formula, space group, case, theory, remark, result
HfZrO4, P21, "Sc on Zr's site, an ordered alloy", DD-RSH-CAM, this method missed its lab check, highest stable charge 1 e; lowest stable charge -1 e
pristine Ru(0001) slab, -, "band of the Ru-C stretch of C bonded to O and Ru (one mode per cell) at the reacting site after the step CoCp(CO)2 → Co(C5H5)(CO)* + CO*, cell area 1.0 nm²", r2SCAN+rVV10, not checked against measurements; the product may have lower forms, "infrared intensity (per cell, field normal to the surface) 1.7 km/mol"
the reaction CCF2* → CCF* + F* on Ir(100), -, -, RPBE//rev-vdW-DF2, -, activation barrier from the adsorbed reactant 0.79 eV
thermal atomic layer deposition of rhodium on the Rh(111) surface from Rh(Me-amd)(CO)2 and NH3, -, "doses: 10 Pa for 2 s then 100 Pa for 10 s, with 5 s purges, Me-amd: N,N'-dimethylacetamidinate", a mean-field microkinetic model on RPBE//rev-vdW-DF2 (worse than guessing on published processes), "this model missed its lab check; the model has no sink for the precursor's carbon, so any that stays limits growth; no sign that the precursor is stable; near this end, growth that counts as self-limited may still rise with the dose", highest temperature of the ALD window (scanned from 50 to 400 °C) 175 °C